Formula; Symmetry; Method; Result
Sr15LaBiCr15O64; P-4; DFT-r2SCAN; formation energy from the elements -2.51 eV atom⁻¹
Bi4MgO9; P2/c; DFT-r2SCAN; calculated electronic band gap 1.59 eV
ZrNbNi₆; P-6m2; DFT-r2SCAN; "rigidity modulus 86 GPa; E-modulus 226 GPa"
scandium orthoaluminate; R3c; DD-RSH-CAM; calculated difference between the lowest direct and fundamental band gaps (E_dir − E_g) in DD-RSH-CAM 0.16 eV